First-principles data

a-HfO2 on a-In2O3, O atom (bonded to 1 H at 0.97 Å and 2 In at 2.11 to 2.20 Å; bonded to the added H; 3.0 Å into the amorphous In2O3 from the interface) at an In vacancy with added 3 H (charge 0; 3.4 Å into the amorphous In2O3 from the interface) in a stack by PBEsol ΔSCF on HSE06 geometries (remark: atoms' shifts narrowly missed their lab check; one small model of the interface; includes a wider rearrangement of the stack) → O 1s core-level shift with respect to the mean binding energy in the interior of a-In2O3 without the defect 1.08 eV, initial-state component of the O 1s binding-energy shift, referenced to the average peak position inside the pristine a-In2O3 0.19 eV, O 1s CLS, screening part (ref. mean line inside defect-free a-In2O3) 0.89 eV
amorphous mixed oxide of indium, gallium and zinc in the atomic proportions 5:1:6, O atom (neighbours Ga at 1.90 Å (which has 4 O), Zn at 2.01 Å (4 O), In at 2.08 Å (5 O), Zn at 2.18 Å (5 O)), quenched structure 5, no defects by r²SCAN ΔSCF (remark: not checked against measurements; a learned potential made the glass) → O 1s core-level shift (CLS) from the mean O binding energy in the pristine film 0.62 eV
gallium zinc oxide (amorphous, 1 Ga per 1 Zn), O atom (of a hydroxyl; neighbours Zn at 1.96 Å (which has 5 O), Zn at 2.08 Å (4 O); H at 0.970 Å; 0.97 Å from the defect) at interstitial H (charge -1; as a hydroxyl; nearest metals Ga at 2.5 Å, Zn at 2.6 Å, Zn at 2.8 Å, Zn at 2.8 Å and Ga at 3.1 Å) by LAK ΔSCF on r²SCAN geometries (remark: a learned potential made the glass; metals trap two of the electrons; includes a lasting rearrangement of the glass; without the cell's charged background, about 0.2 eV higher per unit of positive charge) → O 1s core-level shift (CLS) from the mean O binding energy in the pristine film 0.16 eV
a-HfO2 on a-SiO2, O atom (bonded to 3 Hf at 1.97 to 2.09 Å; 3.8 Å from the defect's centre; 3.2 Å into the amorphous HfO2 from the other interface) at an O vacancy (charge +1; spin moment 1 μB; 5.5 Å into the amorphous HfO2 from the interface) in a stack by HSE06 ΔSCF (remark: atoms' shifts narrowly missed their lab check; one small model of the interface; the mean of any spin-split line) → O 1s core-level shift with respect to the mean binding energy in the interior of a-HfO2 without the defect -0.07 eV
a-SiO2 on a-InGaZnO4, O atom (bonded to 1 Si at 1.59 Å and 1 Zn at 1.88 Å with an angle of 134°; 1.7 Å from the defect's centre; 0.7 Å into the amorphous InGaZnO4 from the interface) at interstitial H (charge +1; 2.5 Å into the amorphous InGaZnO4 from the interface) in a stack by HSE06 ΔSCF (remark: atoms' shifts narrowly missed their lab check; one small model of the interface) → O 1s core-level shift with respect to the mean binding energy in the interior of a-InGaZnO4 without the defect 0.54 eV
amorphous mixed oxide of indium, gallium and zinc in the atomic proportions 2:1:3, O atom (neighbours Zn at 2.00 Å (which has 4 O), Zn at 2.02 Å (4 O), Zn at 2.07 Å (4 O), In at 2.12 Å (4 O); 2.32 Å from the defect) at an O vacancy (charge +2; the missing O was bonded to 2 In and 1 Zn; nearest metals Zn at 2.1 Å, In at 2.4 Å, In at 2.8 Å, Zn at 3.1 Å and Zn at 3.1 Å) by LAK ΔSCF on r²SCAN geometries (remark: not checked against measurements; a learned potential made the glass; includes a lasting rearrangement of the glass; without the cell's charged background, about 0.2 eV higher per unit of positive charge) → O 1s core-level shift (CLS) from the mean O binding energy in the pristine film 0.56 eV
SiO2-covered GaN(1-100), O atom (bonded to 1 Si at 1.60 Å and 1 Ga at 1.83 Å with an angle of 126°; 5.1 Å from the defect's centre; 0.9 Å into the amorphous SiO2 from the interface) at an N vacancy (charge -1; 3.4 Å into the GaN from the interface) in a stack by PBEsol ΔSCF on HSE06 geometries (remark: atoms' shifts narrowly missed their lab check; one small model of the interface) → O 1s core-level shift with respect to the mean binding energy in the interior of a-SiO2 without the defect -1.70 eV, initial-state component of the O 1s binding-energy shift, referenced to the average peak position inside the pristine a-SiO2 -0.59 eV, O 1s CLS, screening part (ref. mean line inside defect-free a-SiO2) -1.11 eV
gallium zinc oxide (amorphous, 1 Ga per 5 Zn), O atom (of a hydroxyl; neighbours Zn at 1.95 Å (which has 4 O), Zn at 2.00 Å (4 O); H at 0.983 Å; 0.98 Å from the defect) at interstitial H (charge +1; as a hydroxyl; nearest metals Zn at 2.4 Å, Zn at 2.6 Å, Zn at 3.1 Å, Ga at 3.1 Å and Zn at 3.1 Å) by HSE06 ΔSCF on r²SCAN geometries (remark: a learned potential made the glass; without the cell's charged background, about 0.2 eV higher per unit of positive charge) → O 1s core-level shift (CLS) from the mean O binding energy in the pristine film 1.37 eV
amorphous mixed oxide of indium, gallium and zinc in the atomic proportions 3:1:1, O atom (neighbours Zn at 1.84 Å (which has 4 O), In at 2.01 Å (5 O), In at 2.06 Å (5 O); 2.86 Å from the defect) at an O vacancy holding one H (charge +1; as H on metal; the missing O was bonded to 2 In, 1 Ga and 1 Zn; nearest metals Ga at 1.8 Å, Zn at 2.3 Å, In at 2.6 Å, In at 2.9 Å and In at 3.1 Å) by LAK ΔSCF on r²SCAN geometries (remark: not checked against measurements; a learned potential made the glass; without the cell's charged background, about 0.2 eV higher per unit of positive charge) → O 1s core-level shift (CLS) from the mean O binding energy in the pristine film -0.12 eV
pristine monoclinic ZrO2(-111), O atom (bonded to C, and to Zr of the surface) of intact adsorbed acetone, θ = 0.75 nm⁻² by PBEsol ΔSCF on r²SCAN+rVV10 geometries (remark: not checked against measurements; a bond of the surface opens) → core-level O 1s binding-energy shift (relative to O bonded to C in gaseous acetone) -2.07 eV
clean Ir(111), O atom (bonded to N) of intact adsorbed Co(CO)3(NO), θ = 0.98 nm⁻² by RPBE ΔSCF on r²SCAN+rVV10 geometries (remark: not checked against measurements; at best metastable, as a reacted form is lower; a charge-transfer final state, so the main line may lie higher) → O 1s binding energy shift relative to O bonded to N in gas-phase Co(CO)3(NO) (work function of the adsorbate-free surface added) -2.00 eV
clean Ag(111), O atom (in ClMoO2; bonded to Mo, and to Ag of the surface) of the adsorbed product of the step MoO2Cl2 → MoO2Cl* + Cl*, θ = 0.87 nm⁻² by PBEsol ΔSCF on r²SCAN+rVV10 geometries (remark: not checked against measurements; the product may have lower forms) → O 1s binding energy shift relative to O bonded to Mo in gas-phase MoO2Cl2 (work function of the adsorbate-free surface added) -3.71 eV
a-HfO2 on a-In3GaZn2O8, O atom (bonded to 2 Hf at 2.08 to 2.10 Å and 1 In at 2.13 Å; 1.9 Å from the defect's centre; 0.9 Å into the amorphous HfO2 from the interface) at an O vacancy (charge +2; 0.7 Å into the amorphous In3GaZn2O8 from the interface) in a stack by r²SCAN ΔSCF on HSE06 geometries (remark: atoms' shifts narrowly missed their lab check; one small model of the interface) → O 1s core-level shift with respect to the mean binding energy in the interior of a-HfO2 without the defect 1.00 eV
indium zinc oxide (amorphous, 2 In per 1 Zn), O atom (neighbours In at 2.16 Å (which has 5 O), In at 2.16 Å (6 O), In at 2.22 Å (5 O), In at 2.41 Å (6 O); 2.7 Å from the defect) at interstitial H (charge -1; as H on metal; nearest metals In at 1.9 Å, In at 1.9 Å, In at 2.5 Å, In at 3.1 Å and In at 3.4 Å) by r²SCAN ΔSCF (remark: not checked against measurements; a learned potential made the glass; the structure isn't a minimum in HSE06; usually not the lowest form at this charge; includes a lasting rearrangement of the glass; without the cell's charged background, about 0.2 eV higher per unit of positive charge) → O 1s core-level shift (CLS) from the mean O binding energy in the pristine film -0.49 eV
amorphous HfO2 with a surface fluorine density of 6.7 nm⁻², O atom (bonded to H and C, and to Hf of the surface; donating an H bond to O) of intact adsorbed acetylacetone (enol), θ = 0.84 nm⁻² by PBEsol ΔSCF on r²SCAN+rVV10 geometries (remark: not checked against measurements; one small patch, and a learned potential made the glass; the surface is metastable, as it has a lower form) → O 1s CLS relative to the O bonded to H and C in gas-phase acetylacetone (Hacac) 1.10 eV
(101)-oriented α-cristobalite SiO2 with a single-silanol surface concentration of 4.9 × 10¹⁴ cm⁻², O atom (in H2IO3Si; bonded to 2 O) of the adsorbed product of the step O-SiH2I* + O3 → O-SiHI(OOOH)* (earlier: SiH2I2 binds at O-H and loses I as HI), θ = 0.61 nm⁻² by HSE06 ΔSCF on r²SCAN+rVV10 geometries (remark: not checked against measurements; the product may have lower forms; less sure, as electrons probably drifted into a level that the hole pulls down) → O 1s BE shift relative to gas-phase O3, O bonded to 2 O -6.19 eV
clean Pt(111), O atom (bonded to Ru) of intact adsorbed RuO4, θ = 0.94 nm⁻² by r²SCAN ΔSCF on r²SCAN+rVV10 geometries (remark: not checked against measurements; a charge-transfer final state, so the main line may lie higher) → O 1s binding energy shift relative to O bonded to Ru in gas-phase RuO4 (work function of the adsorbate-free surface added) -4.50 eV, electronic relaxation part of the work-function-corrected oxygen 1s XPS shift vs. O attached to Ru in RuO4 vapour (Φ of the adsorbate-free surface added) -3.74 eV
clean In0.5Ga0.5As(110), O atom (bonded to Ru) of intact adsorbed RuO4, θ = 0.69 nm⁻² by PBEsol ΔSCF on r²SCAN+rVV10 geometries (remark: not checked against measurements; the alloy is an ordered stand-in; a bond of the surface opens; less sure, as electrons probably drifted into a level that the hole pulls down) → O 1s core-level shift (CLS) from the line of O bound to Ru in gas-phase RuO4 -3.41 eV
unfunctionalized (0001) face of hexagonal La2O3, O atom (bonded to H and C, and to La of the surface; donating an H bond to O) of intact adsorbed acetylacetone (enol), θ = 0.83 nm⁻² by r²SCAN ΔSCF on r²SCAN+rVV10 geometries (remark: its lab check passed, but had no case like this; the substrate's O line converged slowly; at best metastable, as a reacted form is lower; a little less sure, as it converged slowly) → O 1s binding energy shift relative to the substrate peak 3.54 eV, O 1s final-state shift vs. the substrate line 1.64 eV
rhombohedral perovskite LAO, Hf on the Al site (Hf(Al)), charge +1, atom: O with 1 Al at 1.85 Å, 1 Hf at 2.02 Å and 4 La at 2.53 to 3.01 Å, 2.0 Å from the defect by HSE06 ΔSCF on r²SCAN geometries (remark: such values missed their lab check) → O 1s XPS chemical shift relative to the defect-free host 0.46 eV
amorphous In-Ga-Zn oxide (In:Ga:Zn = 3:2:1), O atom (neighbours Ga at 1.92 Å (which has 4 O), Ga at 1.96 Å (4 O), Ga at 1.97 Å (4 O), In at 2.45 Å (6 O); 2.22 Å from the defect) at an O vacancy (charge +2; the missing O was bonded to 1 In and 2 Ga; nearest metals Ga at 1.9 Å, Ga at 2.1 Å, In at 2.1 Å, In at 3.3 Å and Ga at 3.5 Å) by r²SCAN ΔSCF (remark: not checked against measurements; a learned potential made the glass; includes a lasting rearrangement of the glass; without the cell's charged background, about 0.2 eV higher per unit of positive charge) → O 1s core-level shift (CLS) from the mean O binding energy in the pristine film 1.46 eV
amorphous mixed oxide of indium, gallium and zinc in the atomic proportions 4:1:1, O atom (neighbours Ga at 1.88 Å (which has 4 O), Zn at 1.93 Å (4 O), Zn at 2.00 Å (4 O), In at 2.39 Å (6 O)), quenched structure 7, no defects by HSE06 ΔSCF on r²SCAN geometries (remark: not checked against measurements; a learned potential made the glass) → O 1s core-level shift (CLS) from the mean O binding energy in the pristine film 0.10 eV
indium gallium oxide (amorphous, 2 In per 1 Ga), O atom (of a hydroxyl; neighbours Ga at 1.90 Å (which has 5 O), In at 2.08 Å (5 O); H at 0.987 Å; 0.99 Å from the defect) at interstitial H (charge +1; as a hydroxyl; nearest metals Ga at 2.5 Å, In at 2.7 Å, In at 2.8 Å, Ga at 3.1 Å and In at 3.1 Å) by r²SCAN ΔSCF (remark: a learned potential made the glass; includes a lasting rearrangement of the glass; without the cell's charged background, about 0.2 eV higher per unit of positive charge) → O 1s core-level shift (CLS) from the mean O binding energy in the pristine film 1.82 eV
(111)Si/SiO2 structure (model no. 2), O atom (bonded to 2 Si at 1.60 to 1.62 Å with an angle of 159°; 3.9 Å from the defect's centre; 1.9 Å into the amorphous SiO2 from the interface) at a Si dangling bond (backed by three Si, a centre of the Pb family) (charge -1; 0.6 Å into the Si from the interface) in a stack by HSE06 ΔSCF (remark: atoms' shifts narrowly missed their lab check; one small model of the interface) → O 1s core-level shift with respect to the mean binding energy in the interior of a-SiO2 without the defect -0.96 eV
4H-SiC/SiO2 heterostructure formed on the polar faces, O atom (bonded to 2 Si at 1.60 to 1.76 Å with an angle of 116°; 2.9 Å from the defect's centre; 0.4 Å into the amorphous SiO2 from the interface at the C face (000-1) of 4H-SiC) at a Si vacancy (charge -1; spin moment 1 μB; 1.4 Å into the 4H-SiC from the interface at the C face (000-1) of 4H-SiC) in a stack by PBEsol ΔSCF on HSE06 geometries (remark: atoms' shifts narrowly missed their lab check; one small model of the interface; the mean of any spin-split line; atoms move off their sites) → EB(O 1s, with defect) − EB(O 1s, same atom without defect) -1.82 eV
amorphous mixed oxide of indium, gallium and zinc in the atomic proportions 1:2:1, O atom (neighbours Ga at 1.84 Å (which has 4 O), Zn at 2.00 Å (4 O), In at 2.07 Å (6 O)), quenched structure 6, no defects by LAK ΔSCF on r²SCAN geometries (remark: not checked against measurements; a learned potential made the glass) → O 1s core-level shift (CLS) from the mean O binding energy in the pristine film -0.23 eV
β-Ga2O3 (space group C2/m), Se on O's site, charge +2, on the O site with 3 Ga at 1.84 to 1.94 Å, atom: O with 1 Se at 1.86 Å and 2 Ga at 1.94 to 2.13 Å, 1.9 Å from the defect by PBEsol ΔSCF on r²SCAN geometries (remark: such values missed their lab check) → O 1s XPS chemical shift vs. the equivalent site in the defect-free crystal 1.87 eV, ΔEB(O 1s) relative to the perfect-crystal O site average 1.65 eV
amorphous In-Ga oxide (In:Ga = 1:2), O atom (of a hydroxyl; neighbours Ga at 1.91 Å (which has 5 O), Ga at 2.07 Å (5 O), In at 2.31 Å (6 O); H at 1.003 Å; 1.0 Å from the defect) at interstitial H (charge +1; as a hydroxyl; nearest metals Ga at 2.3 Å, Ga at 2.5 Å, Ga at 2.6 Å, In at 2.8 Å and In at 2.9 Å) by LAK ΔSCF on r²SCAN geometries (remark: a learned potential made the glass; without the cell's charged background, about 0.2 eV higher per unit of positive charge) → O 1s core-level shift (CLS) from the mean O binding energy in the pristine film 1.74 eV
a-Al2O3 on a-In3GaZn2O8, O atom (bonded to 1 H at 0.99 Å and 2 Al at 1.79 to 1.86 Å; bonded to the added H; 0.4 Å into the amorphous In3GaZn2O8 from the interface) at C on O's site with added H (charge +7; 0.6 Å into the amorphous In3GaZn2O8 from the interface) in a stack by PBEsol ΔSCF on HSE06 geometries (remark: atoms' shifts narrowly missed their lab check; one small model of the interface; includes a wider rearrangement of the stack; an unsure alignment; atoms move off their sites) → O 1s core-level shift with respect to the mean binding energy in the interior of a-In3GaZn2O8 without the defect 2.77 eV, initial-state component of the O 1s binding-energy shift, referenced to the average peak position inside the pristine a-In3GaZn2O8 1.05 eV, O 1s CLS, screening part (ref. mean line inside defect-free a-In3GaZn2O8) 1.72 eV
glassy In2O3, O atom (of a hydroxyl; neighbours In at 2.24 Å (which has 5 O), In at 2.33 Å (6 O), In at 2.34 Å (6 O); H at 0.971 Å; 0.97 Å from the defect) at interstitial H (charge -1; as a hydroxyl; nearest metals In at 2.5 Å, In at 2.6 Å, In at 2.6 Å, In at 2.7 Å and In at 3.0 Å) by r²SCAN ΔSCF (remark: a learned potential made the glass; it may ionize in a larger cell; metals trap two of the electrons, and in HSE06 such forms are almost never as stable as charge +1; includes a lasting rearrangement of the glass; without the cell's charged background, about 0.2 eV higher per unit of positive charge) → O 1s core-level shift (CLS) from the mean O binding energy in the pristine film 1.63 eV
a-Al2O3 on a-InGa3Zn2O8, O atom (bonded to 1 O at 1.48 Å and 2 In at 2.07 to 2.44 Å; 2.8 Å from the defect's centre; 5.8 Å into the amorphous InGa3Zn2O8 from the other interface) at interstitial O (charge 0; 6.4 Å into the amorphous InGa3Zn2O8 from the interface) in a stack by HSE06 ΔSCF (remark: atoms' shifts narrowly missed their lab check; one small model of the interface; includes a wider rearrangement of the stack; atoms move off their sites) → EB(O 1s, with defect) − EB(O 1s, same atom without defect) 1.55 eV
amorphous mixed oxide of indium, gallium and zinc in the atomic proportions 2:1:2, O atom (neighbours Ga at 1.85 Å (which has 4 O), Zn at 2.04 Å (4 O), In at 2.07 Å (5 O); 1.38 Å from the defect) at an O vacancy (charge +2; the missing O was bonded to 2 In and 1 Ga; nearest metals Ga at 2.0 Å, In at 2.4 Å, In at 2.4 Å, Zn at 3.1 Å and Ga at 3.3 Å) by HSE06 ΔSCF on r²SCAN geometries (remark: not checked against measurements; a learned potential made the glass; without the cell's charged background, about 0.2 eV higher per unit of positive charge) → O 1s core-level shift (CLS) from the mean O binding energy in the pristine film 0.97 eV